Crystal; Symmetry; System; Method; Remark; Result
amorphous SiO₂ with 1.4 free OH groups per nm²; -; one impact of a neutral 50 eV Ar atom, incident along the normal, aimed at a point 0.1 Å from the highest Si atom, on a line that passes 1.28 Å from O at the top and 1.96 Å from H 0.1 Å above the top, slab at 0 K, depths below the host's highest atom, negative above it; r2SCAN molecular dynamics; "one trajectory, not a mean; a learned potential made the glass"; "distance of the incident particle from the nearest target atom 0.8 fs into the simulation 3.33 Å; distance of the incident particle from the nearest target atom 5 fs into the simulation 2.74 Å; distance of the incident particle from the nearest target atom 9.2 fs into the simulation 2.20 Å; distance of the incident particle from the nearest target atom 13.6 fs into the simulation 1.79 Å; distance of the incident particle from the nearest target atom 18.4 fs into the simulation 1.52 Å; distance of the incident particle from the nearest target atom 20.9 fs into the simulation 1.39 Å"
cubic scandium(III) oxide; -; complex formed by O-site F and O-site F, charge-state-specific ground-state geometry; r²SCAN; "the pair may not be bound; not checked against measurements"; "relaxation volume of the defect with charge +2, electron chemical potential at the VBM 3.1 Å3; V_rel (q = +2, EF = CBM) 5.7 Å3; biaxial strain coefficient of the defect formation energy ((001) plane, tensile positive), lowest value over all orientations, charge state +2, Fermi energy at the valence-band edge -47 meV/%; maximum dE_f/dε over defect orientations for biaxial tensile strain in the (001) plane, q = +2, EF at the VBM -31 meV/%; strain sensitivity of the defect formation energy under [110] uniaxial tensile stress, signed minimum over orientations (q = +2, Fermi level at VBM) -26 meV/%; formation energy change per unit tensile strain under [110] uniaxial stress, highest value over orientations, q = +2, EF at the valence band maximum -3 meV/%"
hydroxylated monoclinic HfO2(-111), with 2.3 terminal OH, 2.3 bridging OH and 2.3 H2O per nm²; -; O atom (bonded to C, and to Hf of the surface) of intact adsorbed acetic acid, coverage 0.76 per nm²; r2SCAN ΔSCF on r2SCAN+rVV10 geometries; "not checked against measurements; at best metastable, as a reacted form is lower"; "O 1s BE shift (reference: O attached to C in AcOH vapor) -0.74 eV; O 1s CLS in the initial-state approximation, relative to O bonded to C in isolated AcOH molecules 0.95 eV; O 1s BE shift due to final-state effects, referenced to O bound to C in AcOH vapor -1.69 eV"
reaction Cu(hfac)(cod)* → Cu(cod)* + hfac* on Al-terminated θ-CuAl2(001) precovered with 3.8 CH3 per nm²; -; 1.83 nm² cell, cod: 1,5-cyclooctadiene, hfac: hexafluoroacetylacetonate; harmonic transition-state theory on RPBE//rev-vdW-DF2; "the surface itself rearranges; the search may have missed a lower arrangement of the layer; may be too fast, as any rise to the separated fragments isn't counted"; log10 of the reactive sticking coefficient at 300 °C, neglecting site blocking by the layer -5.2
gas-phase reaction TiCl3(OMe) → TiCl2(OMe) + Cl; -; -; a collision-limit estimate on r2SCAN-D4//PBE0-D3(BJ); not checked against measurements; "log10 of an upper bound on the high-pressure rate constant in s⁻¹ at 200 °C -28.5; log10 of an upper bound on the high-pressure rate constant in s⁻¹ at 300 °C -20.5; log10 of an upper bound on the high-pressure rate constant in s⁻¹ at 400 °C -14.8"
surface scission of the Al–N(CH₃)₂ bond, Al(N(CH₃)₂)* → Al* + N(CH₃)₂*, on RuAl(110) with mixed Al/Ru termination; -; -; RPBE//rev-vdW-DF2; -; activation energy (Ea) relative to the adsorbed reactant state 1.43 eV
bare Ru(0001) slab; -; Al atom (bonded to N, and to 3 Ru of the surface) of intact adsorbed AlH3(NMe3), θ = 0.99 nm⁻²; RPBE ΔSCF on r2SCAN+rVV10 geometries; not checked against measurements; core-level Al 2p3/2 binding-energy shift (relative to Al bonded to 3 H and N in gaseous AlH3(NMe3), after adding the adsorbate-free surface's work function) -0.30 eV
bare Al(111); -; ordered monolayer of the carboxylic acid C8H8O2 (R-COOH → RCOO* + ½ H2, R = benzyl); BEEF-vdW on rev-vdW-DF2 geometries; this kind of calculation missed its lab check; molecular areal density of lowest energy per molecule (candidates 3.63, 4.15 and 4.84) 3.63 molecules/nm²
MoO₂I₂(a) → MoOI₂(a) + O(a) on the Mo(110) surface with a preadsorbed oxygen density of 10.7 atoms/nm²; -; in-plane cell area 1.12 nm²; RPBE//rev-vdW-DF2; "the layer rearranges into a higher form than its reference, and a lower one may exist; it may split as it lands; the layer has a lower arrangement that the search missed; the barrier may be far too high, as the path may not begin at the reactant's lowest pose"; activation energy (Ea) relative to the adsorbed reactant state 0.48 eV
pristine TiC(100); -; ordered monolayer of the phosphonic acid C12H27O3P (R-PO(OH)2 → RPO3H* + ½ H2, R = dodecyl); BEEF-vdW on rev-vdW-DF2 geometries; this kind of calculation missed its lab check; molecular areal density of lowest energy per molecule (candidates 3.06, 3.57 and 4.29) 3.57 molecules/nm²
transition state of oxygen in-diffusion at the (111) surface of palladium; -; the weakest-bound atom of a 5.0 O atoms/nm² adlayer (3 per cell), others kept on the surface, between its most stable site within 2.15 Å below the surface and that 2.15–4.3 Å deep; rev-vdW-DF2; -; "signed vertical distance of O above the clean slab's top atoms -1.97 Å; minimum O–Pd interatomic distance 1.89 Å; distance from O to its nearest O neighbor in the adlayer 3.15 Å; Bader charge of the oxygen atom -0.72 e"
tetragonal SrTiO3; I4/mcm; Os on Ti's site, net spin 0 μB at charge +4 and 1 μB at charge +3; DD-r2SCAN; "depends on the cell's size; may include a distortion of the host itself; such values missed their lab check"; "Eem^vert (e⁻ capture, initial q = +4) 2.13 eV; optical ionization energy (vertical) for electron detrapping from charge +3 3.67 eV; Eem^vert (h⁺ capture, initial q = +3) 0.08 eV; vertical absorption energy for exciting a valence band electron to the defect at charge +4 1.62 eV"
wurtzite ZnO(10-10) face after fluorination to 11.9 F atoms per nm²; -; "surface O atom (bonded to 2 Zn, and to Si of the adsorbate; 1.3 Å below the adsorbate-free surface's top heavy atom) beside reacted SiCl4 (split into Cl3Si (on O) and Cl (on Zn)), θ = 0.75 nm⁻²"; r2SCAN on r2SCAN+rVV10 geometries; "the surface is metastable, as it has a lower form; other products may be lower"; "atoms-in-molecules (AIM) charge on O in the ground state -1.47 e; Bader charge on core-ionised O, counting the hole's positive charge -0.88 e"
hydroxylated α-Al₂O₃(0001) surface with 15.3 bridging OH groups per nm²; -; band of the antisymmetric C-H stretch of CH2 bonded to C and Ru (2 modes per cell) at the reacting site after the step Ru(dmbd)(CO)3 → Ru(dmbd)(CO)2* + CO (dmbd = 2,3-dimethylbutadiene), in-plane cell area of 1.4 nm²; r2SCAN+rVV10; "not checked against measurements; the product may have lower forms"; integrated IR absorption intensity per cell, polarised along the surface normal 0.1 km/mol
a free-standing (001) film of 6 cation layers cut from monoclinic (P21/c) HfO2; -; 2×1 cell, bare, doped with 1 Zr for Hf per 53 Å² cell, dopants in the second cation layer; one-shot HSE06 on r2SCAN+rVV10 orbitals and geometries; "not checked against measurements; the k-mesh can miss a band edge"; "IE (dopant-side face) 8.15 eV; ionization energy at the surface far from the dopants 8.17 eV; surface electron affinity on the side of the slab closer to the dopants 2.77 eV; EEA at the face opposite the dopant side 2.79 eV; theoretical band gap Eg (counting any surface states) 5.4 eV"
bare Si(100), with buckled dimers (p(2×2)); -; one impact of a neutral 25 eV F atom, incident along the normal, aimed at a point 0.1 Å from the highest Si atom, on a line that passes 0.10 Å from Si at the top and 1.82 Å from Si 1.4 Å below the top, slab at 0 K, depths below the host's highest atom, negative above it; r2SCAN molecular dynamics; "the pseudopotentials make the closest collision's repulsion too low; one trajectory, not a mean"; projectile kinetic energy Ek at time 39.8 fs 0.83 eV